Computed values

At the HSE03 level, Sr3InO (space group Pm-3m) (-2% biaxial strain in the (001) plane) shows a lowest optical phonon at the zone centre (negative if imaginary) of 78.92 cm⁻¹.

According to r²SCAN, scheelite-type barium tungstate (space group I4_1/a, tetragonal) has a lattice constant a of 5.644 Å, a lattice constant c of 12.68 Å, a density of 6.332 g/cm³, a mean distance to the nearest neighbour of 1.944 Å, a shortest distance from W to its first shell of neighbours of 1.784 Å and a longest distance from W to its first shell of neighbours of 1.784 Å. In the lab, it shows a = 5.65, c = 12.725 Å (tetragonal) and a density of 6.4 g/cm³ (tetragonal).

At the r²SCAN level, MgCd2ZnS3O (space group Pm) shows a volume of 20 Å³/atom.

At the HSE06+D3(BJ) level, Ag2ThBr6 (space group P-31m, trigonal) shows a lowest optical phonon at the zone centre (negative if imaginary) of 17.69 cm⁻¹.